When interstitial H in amorphous InGaZnO4 of low density (4.75 g/cm³) (mean over sites) is calculated with HSE06 (relaxed in HSE06) (remark: a learned potential made the glass; not checked against measurements; in r2SCAN it would probably ionise first at some sites), the lowest single-hop barrier (charge -1, H moves among the metals) is 0.70 eV.
When two H trapped at one O vacancy in amorphous In–Zn–O with an In:Zn cation ratio of 1:1 (mean value over the sites) is calculated with r²SCAN (remark: a learned potential made the glass; not checked against measurements), the lowest single-hop barrier (charge 0, H moves among the metals) is 0.65 eV.
When hydrogen interstitial (H_i) in a-In-Ga-Zn-O with In:Ga:Zn = 4:1:1 (local coordination 2 In, mean of 4 sites) is calculated with HSE (remark: a learned potential made the glass; not checked against measurements; in r2SCAN it would probably ionise first at some sites), the lowest single-hop barrier (charge -1, H moves among the metals) is 1.16 eV.